First-principles data

Crystal & Space group & System & Method & Remark & Result \\
\hline
B3As2Sb & I-4m2 & -1% biaxial strain in the (001) plane & evGW0@r2SCAN & - & calculated band gap 1.4 eV \\
Cs2CdO2 & I4/mmm & - & r²SCAN & doubtful & reciprocal of the direction-averaged inverse hole effective mass 1.959 m₀ \\